Simulation summary

[r2SCAN+rVV10] monoclinic Pb2LiBrCl4 [C2/m]: hole mass along an axis tilted 18° from [101] = 0.86 m₀, b-axis hole mass m_h,b = 1.0 m₀, hole mass along an axis tilted 4° from [10−1] = 1.7 m₀
[r2SCAN shifted to the HSE06 gap] rhombohedral MgPbLi2Cl6 [R3]: photon energy hν at the 1 per micron onset of direct absorption = 5.20 eV, theoretical absorption onset energy minus bandgap = 0.03 eV, photon energy hν at the 10 per micron onset of direct absorption = 5.45 eV, direct absorption coefficient at 589 nm = 0.00 per μm, maximum theoretical PV efficiency for a 0.5-micrometer-thick absorber (direct absorption only) = 0.0 %
[r2SCAN] Cr2TiTe4 [Cm]: worst-axis ρ_0λ = 112 ×10⁻¹⁶ Ω m², spin polarization P of the electric current = 100 %
[r2SCAN+rVV10] tetragonal NbTaAg6Te8 [P-4m2]: E_f = -0.23 eV/atom
[r2SCAN + spin-orbit coupling] orthorhombic Cs5AsSe4F2 [Amm2]: Δ_SO = 0.17 eV, spin-splitting energy ΔE (VB) = 6 meV, conduction-electron spin splitting = 0.00 meV
[r2SCAN+rVV10] monoclinic AlSbTe3 [P2_1/m]: bandgap pressure coefficient α_P = -48.9 meV/GPa, theoretical band-gap deformation potential dE_g/d ln V = 0.95 eV, theoretical volume deformation potential of the minimum direct band gap = -1.08 eV, hydrostatic bulk modulus = 19.4 GPa
[r2SCAN] orthorhombic TaMnLa2N5 [Cmc2_1]: partial DOS of La 5d states at E_F per eV and La atom = 0.078, partial DOS of La 4f states at E_F per eV and La atom = 0.026, partial DOS of Mn 3d states at E_F per eV and Mn atom = 0.26, partial DOS of Ta 5d states at E_F per eV and Ta atom = 0.18, partial DOS of N 2p states at E_F per eV and N atom = 0.039
[r2SCAN+rVV10] triclinic C10H14N3NaO5S [P-1]: in-plane electron mass = 11 m₀, m_e* (DOS) = 6.6 m₀, CB effective density of states at room temperature = 4.3e+20 cm⁻³, gap to the next-higher conduction band = 0.07 eV, hole effective mass = 19 m₀, in-plane m_h* = 14 m₀
[r2SCAN+rVV10] orthorhombic MnCs2Te3 [Cmcm]: volume per atom = 40.8 Å3/atom
[r2SCAN] tetragonal Sn6Ru4Sm [I-42m]: partial DOS of Sm 5d states at E_F per eV and Sm atom = 0.53, partial DOS of Ru 4d states at E_F per eV and Ru atom = 0.86, partial DOS of Sn 5s states at E_F per eV and Sn atom = 0.028, partial DOS of Sn 5p states at E_F per eV and Sn atom = 0.34
[r2SCAN] Bi2HgNpO8 [Cmmm]: plasma energy ħω_p = 1.98 eV, root-mean-square Fermi velocity = 3.99 ×10⁵ m/s, bulk resistivity × electron mean free path = 50.1 ×10⁻¹⁶ Ω m², minimum plasma frequency = 1.73 eV, maximum plasma frequency = 2.29 eV, ρλ along the most favorable axis = 40.3 ×10⁻¹⁶ Ω m²
[r2SCAN] orthorhombic Cu3LaSr [Cmcm]: unsigned quadrupole coupling constant (QCC) of La = 12.0 MHz, highest nuclear quadrupole resonance frequency of lanthanum = 2.57 MHz
[r2SCAN+U] Na3MgCo2O6 [C2]: maximum sphere-projected spin moment = 1.12 μB
[r2SCAN+rVV10] monoclinic AuSrSbSe3 [P2_1/m]: DOS at the Fermi level = 0.072 per eV per atom
[r2SCAN] orthorhombic Ga2In2Pd3 [Immm]: reflectivity at 450 nm = 49 %, reflectivity at 550 nm = 61 %, reflectivity at 633 nm = 61 %, reflectivity at 650 nm = 61 %
[r2SCAN+U+rVV10] monoclinic CrCs3Cl7 [P2_1/c]: volume per atom = 30.6 Å3/atom
[r2SCAN+rVV10] tetragonal La5CaTe8 [I-4] (remark: metallic, and in good metals electrons carry most of the heat): Pugh's ratio B/G = 2.01, compressional wave velocity = 3.67 km s⁻¹, shear wave velocity = 2.01 km s⁻¹, average elastic wave velocity v_m = 2.24 km s⁻¹, Debye characteristic temperature = 210 K, amorphous limit of the lattice thermal conductivity = 0.42 W m-1 K-1
[r2SCAN] monoclinic SnZnCa2 [P2_1/m]: volume-normalised absorption cross-section of a small spherical particle in water over 400–700 nm = 21 μm²/μm³, volume-normalised absorption cross-section of a small spherical particle in water over 700–1350 nm = 3.0 μm²/μm³
[r2SCAN] Ca2MgAsP [Cmc21]: volume per atom = 24.3 Å3/atom
[r2SCAN] full-Heusler AlCrRu2 [Fm-3m]: volume-normalised absorption cross-section of a small spherical particle in water over 400–700 nm = 6.9 μm²/μm³, volume-normalised absorption cross-section of a small spherical particle in water over 700–1350 nm = 1.8 μm²/μm³
[r2SCAN] Ag3Zn [Pmmn]: reflectivity at 450 nm = 80 %, reflectivity at 550 nm = 93 %, reflectivity at 633 nm = 93 %, reflectivity at 650 nm = 93 %
[r2SCAN] Sm(IO3)3 [P21/c]: volume per atom = 15.8 Å3/atom
[r2SCAN] Chevrel-phase Mo6NaSe8: average imaginary part of the interband relative permittivity (800–2500 nm) = 8.2
[r2SCAN] rhombohedral SnHf2C [R-3m]: worst-axis ρ_0λ = 29.5 ×10⁻¹⁶ Ω m²
[r2SCAN+rVV10 shifted to the HSE06 gap] monoclinic MgAgLaTe3 [P2_1/m]: theoretical absorption onset energy minus bandgap = 0.19 eV, photon energy hν at the 10 per micron onset of direct absorption = 2.37 eV, direct absorption coefficient at 589 nm = 4.1 per μm, maximum theoretical PV efficiency for a 0.5-micrometer-thick absorber (direct absorption only) = 22.5 %
[r2SCAN] tetragonal Mg6BaSi2 [P4/mmm]: worst-axis ρ_0λ = 22.9 ×10⁻¹⁶ Ω m²
[r2SCAN+rVV10 shifted to the HSE06 gap] triclinic C11H11NO3 [P-1]: refractive index at 589 nm for light polarized at 41° to b = 1.52, 589 nm refractive index along an indicatrix axis inclined at 41° to a = 1.88, RI at 589 nm (25° from the c axis) = 2.11
[r2SCAN] orthorhombic Ir2CoNb [Amm2]: average net Bader charge per Nb atom = 1.53 e, average net Bader charge per Co atom = 0.06 e, average net Bader charge per Ir atom = -0.79 e
[r2SCAN+U] monoclinic SrCo2(PO4)2·2H2O [C2/m]: energy offset ΔE to the next same-spin valence band = 0.20 eV
[r2SCAN] orthorhombic Rb2HPO3 [Pnma]: splitting of the top two valence bands = 0.00 eV
[r2SCAN] orthorhombic CuPt4Mn3 [Pmmm]: net magnetization = 0.57 μB/atom
[r2SCAN+rVV10] monoclinic Y4Sb2PTe [P2/m]: average volume of yttrium atoms by Bader partitioning = 16.4 Å3, average volume of antimony atoms by Bader partitioning = 40.8 Å3, average volume of phosphorus atoms by Bader partitioning = 34.2 Å3, average volume of tellurium atoms by Bader partitioning = 39.2 Å3